formula	space group	case	theory	remark	result
Zr2Hf2S7Se	Cm, no. 8	under 4 GPa	HSE06	-	a-axis length 12.39 Å; b lattice parameter 7.241 Å; cell length c 7.143 Å; calculated density 5.321 g/cm³; mean NN distance 2.529 Å; shortest Hf nearest-neighbour distance 2.509 Å
post-perovskite Fe2O3	-	under biaxial strain of +2.4% in the (010) plane, other dimensions fixed	rigid-ion Morse (force field)	-	strain-induced change in total energy 17.63 meV/atom; mean in-plane stress σ∥ (positive = tensile) 12.46 GPa
BaHgAsF	P4/nmm, no. 129	-	PET-MAD-S 1.6 (machine-learned potential)	-	bulk modulus B0 42 GPa
Mg7S3Te4	R3m, no. 160	-	SevenNet-0 (machine-learned potential)	without LO-TO splitting	highest-frequency Γ mode without LO–TO splitting 349 cm⁻¹
SrSiF6	R-3, no. 148	-	sX-LDA	-	calculated min. direct gap 10.26 eV; median ħω of optical transitions 20.57 eV
Be2Zn2S3Se	P3m1, no. 156	-	HSE03	-	calculated min. direct gap 3.341 eV
TaNbCr4Mo2	P-4m2, no. 115	-	PBEsol	-	electronic density of states near the Fermi level (within about 0.2 eV) 0.537 states/eV per atom
Sr2BaAsPO8	R3m, no. 160	-	MACE-MPA-0 (machine-learned potential)	-	formation energy from the elements -2.73 eV atom⁻¹
In2Ge2O7	P43212	-	r2SCAN	without LO-TO splitting	highest-frequency Γ mode without LO–TO splitting 913 cm⁻¹
Mg7S5Se2	R-3m, no. 166	-	HSE06	-	volume 18.2 Å³/atom
TaWCr2C4	C2/m, no. 12	-	PET-OMat-S (machine-learned potential)	-	formation energy from the elements -0.01 eV atom⁻¹
BeZnSn2As4	I-4	-	PET-MAD-S 1.6 (machine-learned potential)	-	G_VRH 37.49 GPa; polycrystalline Young's modulus (Hill) 93.25 GPa; C11 94.55 GPa; C12 42.52 GPa; C13 43.97 GPa; C33 95.33 GPa
MgLaNi2P2	P-3m1	-	PBEsol	without LO-TO splitting	highest-frequency Γ mode without LO–TO splitting 326 cm⁻¹
Pt5Zn3	R-3m	-	r2SCAN	-	volume 14.7 Å³/atom
Pb5SnSe6	P-3m1, no. 164	-	SG4	-	calculated band gap 0.00 eV
C6H4BCl3N2Se	C2/m	-	r2SCAN+D3(BJ)	-	formation energy from the elements -0.26 eV atom⁻¹
TlYbF3	Pm-3m, no. 221	-	r2SCAN+rVV10	4f levels left out	hole effective mass (harmonic mean over directions) 1.116 m0
HfAu2	I4/mmm, no. 139	-	PBEsol	-	volume 17.9 Å³/atom
Ta3Mo5	Imm2, no. 44	under 8 GPa	r2SCAN+rVV10	-	volume 15.8 Å³/atom
CsRb2MnO4	I-42m, no. 121	-	HSE06	-	maximum site-projected spin moment 1.660 Bohr magnetons
Ag3NbSeTe3	R3m, no. 160	-	MACE-MPA-0+D3(BJ) (machine-learned potential)	-	lowest zone-center optical phonon frequency (negative if imaginary) 16.78 cm⁻¹
Ta2W4Mo	R-3m	+1.2% uniaxial strain along [0001]	r2SCAN	-	volume 16.5 Å³/atom
ScB3N4	Amm2, no. 38	Imm2 ordered phase	PBEsol	doubtful: a label or description may not fit the structure that was computed	calculated band gap 0.33 eV
MnGeI4	C2/m	-	HSE06	-	total magnetic moment per atom 0.83 μB per atom